{"formula": "Pt(111) clean surface", "case": "reaction NH2* → NH* + H* (ligand's decomposition on a metal; following NH3 → NH2* + H), surface cell area 1.07 nm²", "xc": "r²SCAN+rVV10", "remark": "not checked against measurements; its electronic state is in doubt", "reaction energy [eV]": 0.13, "reaction energy (to the product, at the best site found) [eV]": -0.09}
{"formula": "wet-etch reaction in which aqueous NH2O⁻ breaks the Si-Si bond of silicon modeled as a SiH(SiH3)F-SiH3 cluster", "case": "3 additional explicit water molecules, 1 M etchant, associative mechanism", "xc": "r²SCAN-D4/SMD//B3LYP-D4", "remark": "this method missed its lab check; in ωB97M-V/SMD it lies below a neighboring minimum, so is no barrier from that side", "Gibbs energy of the fourth transition state relative to the separated reactants (H transfer, 25 °C) [kJ/mol]": 9.1}
{"formula": "α-quartz silica", "sg": "No. 154", "case": "(Sn(Si) + Al(Si)) complex, charge +1, spin 1, about C1 symmetry, nucleus: Al with 4 O at 1.67 to 1.81 Å, part of the defect, 1.81 Å from the atom with the most spin", "xc": "DFT-HSE06", "remark": "HSE06, which gave the structure, may spread the hole too far", "quadrupole coupling eQVzz/h of ²⁷Al [MHz]": -15.8, "field-gradient asymmetry η": 0.42, "net spin on the atom (in its Voronoi cell) [electrons]": -0.019, "net s spin on the atom (in its PAW sphere) [electrons]": -0.007, "net p spin on the atom (in its PAW sphere) [electrons]": -0.014, "net d spin on the atom (in its PAW sphere) [electrons]": -0.003}
{"formula": "aqueous Ge-Si scission with the HF/H3O⁺ pair as the etchant (Ge(SiH3)3-SiH3 cluster for SiGe)", "case": "3 extra explicit H2O, [preassociated etchant] = 1 M, direct route, no adduct", "xc": "ωB97M-V/C-PCM//B3LYP-D4", "remark": "this method missed its lab check", "Gibbs energy of the reactant complex relative to the separated reactants (25 °C) [kJ/mol]": 40.4, "Gibbs energy of the transition state relative to the separated reactants (Ge-F forms, Ge-Si breaks and 3 H transfers, 25 °C) [kJ/mol]": 197.1, "Gibbs energy of the product complex relative to the separated reactants (25 °C) [kJ/mol]": 36.9}
{"formula": "Nb3Al", "sg": "Pm-3n", "case": "free-standing 1.01 nm thick (110) film, 11 atomic layers, both faces Nb-terminated and cut 0.92 Å above the next Al layer, 300 K, current along [1-10]", "xc": "DFT-r2SCAN", "remark": "not checked against measurements; magnetic here, unlike the bulk, perhaps spuriously; functionals differ widely on its moments; another spin state competes", "ballistic conductance per width (Fermi level shifted by -0.2 eV) [G₀/nm]": 9.23, "ballistic conductance per width (Fermi level shifted by -0.1 eV) [G₀/nm]": 8.73, "ballistic conductance per width (Fermi level shifted by +0.1 eV) [G₀/nm]": 6.25, "ballistic conductance per width (Fermi level shifted by +0.2 eV) [G₀/nm]": 5.27}
{"formula": "gaseous SiEtCl3", "case": "name: trichloro(ethyl)silane", "xc": "binary-encounter-Bethe (BEB) theory on G0W0 levels//ωB97X-D3(BJ)", "remark": "this method missed its lab check", "peak total electron-impact ionization cross section [Å²]": 18.6}
{"formula": "monoclinic HfO2", "sg": "P21/c", "case": "La on Hf's site next to W on Hf's site, charge +2, spin 1/2, about C1 symmetry, nucleus: O with 3 Hf at 2.04 to 2.14 Å, 2.83 Å from the atom with the most spin", "xc": "DD-PBE0 on HSE06 geometries", "remark": "the sign means little, as η is near 1", "quadrupole coupling eQVzz/h of ¹⁷O [MHz]": 0.67}
{"formula": "hydroxyl-terminated hexagonal La2O3(0001) with a surface OH density of 10.0 nm⁻²", "case": "band of the Mo-O stretch of O bonded to Mo (one mode per cell) at the reacting site after the step O-H* + MoO2Cl2 → O-MoO2Cl* + HCl, 1.2 nm² supercell", "xc": "r²SCAN+rVV10", "remark": "one of several forms of this termination; the product may have lower forms", "mean length of the stretching bonds [Å]": 1.699, "Cartesian force constant between the bond's two atoms (along the bond) [eV/Å²]": 46.7}
{"formula": "added chlorine atom in amorphous W64B20N16", "case": "gas-phase Cl2 in equilibrium with the half-filled most stable site, ideal-gas approximation, mean over simulation cells", "xc": "RPBE on rescaled r²SCAN geometries", "remark": "not checked against measurements; a most stable site has a host atom moved to another place, and a lower one may have been missed; a learned potential made the glass", "log10 of the gas pressure in bar (25 °C)": 51.9, "log10 of the gas pressure in bar (100 °C)": 43.4, "log10 of the gas pressure in bar (400 °C)": 28.2}
{"formula": "S on Si's site with added H near the interface of SiO2 on Si0.75Ge0.25(001) strained to Si", "case": "depth in Si0.75Ge0.25 = 3.9 Å, relative to interface 1", "xc": "DFT-HSE06", "remark": "one site in one model", "net spin moment (charge state 0) [μB]": 1, "largest Hirshfeld spin of one atom, on Ge (charge state 0) [μB]": 0.43}
{"formula": "Ta/Ru(0001) (single adatom, B step, triangular microfacet)", "xc": "transition-state theory on PBEsol", "remark": "the same calculation in r2SCAN+rVV10 missed its lab check on barriers", "rate per path of hopping on the terrace (25 °C) [s⁻¹]": 4200, "rate per path of hopping on the terrace (100 °C) [s⁻¹]": 240000, "rate per path of hopping on the terrace (250 °C) [s⁻¹]": 2.3e+07, "rate per path of hopping on the terrace (400 °C) [s⁻¹]": 3e+08}
{"formula": "wurtzite gallium nitride", "sg": "No. 186", "case": "(Zn(Ga) + B(Ga)) complex, charge 0, spin 1/2, about C1 symmetry, nucleus: N with 3 Ga at 1.93 to 1.94 Å, with the most spin", "xc": "DFT-HSE06", "principal ¹⁴N hyperfine value (smallest in size) [MHz]": -6.02, "principal ¹⁴N hyperfine value (middle in size) [MHz]": -6.10, "principal ¹⁴N hyperfine value (largest in size) [MHz]": 107, "core-polarization part of the isotropic ¹⁴N hyperfine coupling [MHz]": -38.5}
{"formula": "Sb atom adsorbed on the surface of a freestanding 1T-ZrS2 monolayer", "xc": "DFT-HSE06", "remark": "such sites, shapes and spins missed their lab check", "net spin moment (charge -1) [μB]": 0.0, "distance from the Sb atom to its nearest neighbour, S (charge -1) [Å]": 2.41, "height of the Sb atom above the sheet's outer atomic plane (charge -1) [Å]": 1.31, "Bader charge of the Sb atom (charge -1) [e]": 0.14}
{"formula": "short-circuited capacitor of tetragonal P4mm PbZr0.5Ti0.5O3(001) with Co-terminated CoAl(001) electrodes", "case": "16 cation planes thick, ending in (Zr,Ti)O2 below and PbO above, ordered alloy, CsCl-type CoAl strained to fit the film, abrupt single-domain model, polarized toward the top interface", "xc": "RPBE on r²SCAN+rVV10 geometries", "remark": "not checked against measurements; sensitive to spin; a band edge may be pinned at the Fermi level", "out-of-plane electric field in the film (negative if it opposes the polarization) [MV/cm]": -2.8}
{"formula": "gas-phase ion-pair formation e⁻ + Mg(NH2)(NHtBu) → Mg(NH2)⁻ + NHtBu⁺ (rearranged) + e⁻", "xc": "CCSD(T)//ωB97X-D3(BJ)", "remark": "not checked against measurements", "thermochemical threshold energy at 0 K [eV]": 7.37}
{"formula": "4H-silicon carbide", "case": "(Ge(Si) + F(C)) complex, lowest formation energy configuration for each q", "xc": "DFT-HSE06", "remark": "not checked against measurements", "transition level above valence band (+1/0) [eV]": 2.88, "pressure coefficient of the transition level's height above the valence band (+1/0) [meV/GPa]": 11, "pressure coefficient of the transition level's depth below the conduction band (+1/0) [meV/GPa]": -9}